- 3R-MoS2, rhodium on the molybdenum site, using elemental reference phases for the atomic chemical potentials: hybrid DFT (HSE06) (remark: a hybrid suits this metal reservoir poorly; not checked against measurements) defect formation energy at mid-gap 3.88 eV, most stable charge state with the Fermi level at midgap -1 e, defect formation energy ΔH_D,q (q = +1, E_F = E_V) 3.64 eV, defect formation energy ΔH_D,q (q = 0, E_F = E_V) 3.93 eV, defect formation energy ΔH_D,q (q = -1, E_F = E_V) 4.53 eV, defect formation energy ΔH_D,q (q = -2, E_F = E_V) 5.68 eV
- rutile GeO2, manganese on the germanium site, using elemental reference phases for the atomic chemical potentials: hybrid DFT (HSE06) (remark: a hybrid suits this metal reservoir poorly; not checked against measurements) defect formation energy at mid-gap -0.32 eV, most stable charge state with the Fermi level at midgap 0.00 e, defect formation energy ΔH_D,q (q = 0, E_F = E_V) -0.32 eV, defect formation energy ΔH_D,q (q = -1, E_F = E_V) 2.15 eV
- cubic perovskite O3SrTi, rhenium on the strontium site, using elemental reference phases for the atomic chemical potentials: r2SCAN with HSE06 band edges (remark: not checked against measurements) defect formation energy at mid-gap 4.21 eV, most stable charge state with the Fermi level at midgap 4 e
- cristobalite-like GeSe2 [I-42d, No. 122], tungsten at an interstitial site, using elemental reference phases for the atomic chemical potentials: hybrid DFT (HSE06) (remark: a lower state may be missing; a hybrid suits this metal reservoir poorly; not checked against measurements) defect formation energy at mid-gap 2.97 eV, most stable charge state with the Fermi level at midgap 1 e, defect formation energy ΔH_D,q (q = +3, E_F = E_V) 0.05 eV, defect formation energy ΔH_D,q (q = +2, E_F = E_V) 0.58 eV, defect formation energy ΔH_D,q (q = +1, E_F = E_V) 1.74 eV, defect formation energy ΔH_D,q (q = 0, E_F = E_V) 3.23 eV
- Aurivillius-phase Bi2O9SrTa2 [Cmc2_1, No. 36], molybdenum on the tantalum site, using elemental reference phases for the atomic chemical potentials: r2SCAN with HSE06 band edges (remark: not checked against measurements) defect formation energy at mid-gap 2.99 eV, most stable charge state with the Fermi level at midgap 1 e
- O4SiZr [I4_1/amd, No. 141], silver at an interstitial site, using elemental reference phases for the atomic chemical potentials: r2SCAN with HSE06 band edges (remark: a lower state may be missing; not checked against measurements) defect formation energy at mid-gap 4.90 eV, most stable charge state with the Fermi level at midgap 1 e
- BiSbTe3 [P2/m, No. 10], indium on the antimony site, ordered structure, atoms exchanged with the bulk elements: hybrid DFT (HSE06) (remark: an unsure finite-size correction; not checked against measurements) defect formation energy at mid-gap -0.49 eV, most stable charge state with the Fermi level at midgap 0.00 e, defect formation energy ΔH_D,q (q = 0, E_F = E_V) -0.49 eV
- zircon-type HfO4Si, bismuth on the silicon site, using elemental reference phases for the atomic chemical potentials: r2SCAN with HSE06 band edges (remark: not converged with the cell's size; not checked against measurements) defect formation energy at mid-gap 9.47 eV, most stable charge state with the Fermi level at midgap -1 e
- Al7BN8 [Cm, No. 8], calcium on the aluminum site, ordered alloy, 4b site with 4 N nearest neighbors at an average distance of 1.90 Å, chemical potentials set to those of the pure elements: hybrid DFT (HSE06) (remark: a lower state may be missing; not checked against measurements) defect formation energy at mid-gap 3.07 eV, most stable charge state with the Fermi level at midgap -1 e, defect formation energy ΔH_D,q (q = -1, E_F = E_V) 5.59 eV
- InAl3P4 [P-43m], Bi on Al's site, an ordered alloy, with the pure elements as reservoirs: r2SCAN with HSE06 band edges (remark: not checked against measurements) defect formation energy at mid-gap 3.12 eV, most stable charge state with the Fermi level at midgap 0.00 e
- Al8SbAs7 [F-43m], F on Sb's site, an ordered alloy, with the pure elements as reservoirs: rev-vdW-DF2 with HSE06 band edges (remark: not checked against measurements) defect formation energy at mid-gap -2.68 eV, most stable charge state with the Fermi level at midgap 0.00 e
- tetragonal PbTiO3 [P4mm], Sc on Ti's site, with the pure elements as reservoirs: hybrid DFT (HSE06) (remark: a hybrid suits this metal reservoir poorly; not checked against measurements) defect formation energy at mid-gap -0.06 eV, most stable charge state with the Fermi level at midgap -1 e, defect formation energy ΔH_D,q (q = -1, E_F = E_V) 1.50 eV